Within rev-vdW-DF2, the transition state for diffusion of O into the Ru(10-11) surface (the most weakly bound atom of an adsorbed layer of 4.5 O atoms/nm² (3 per cell), with the others left on the surface, between its most stable site on the surface and that up to 2.15 Å deep) is found to have a vibrational frequency of O in the fixed host (lower of two modes across the path) of 534 cm⁻¹ and a vibrational frequency of O in the fixed host (higher of two modes across the path) of 695 cm⁻¹.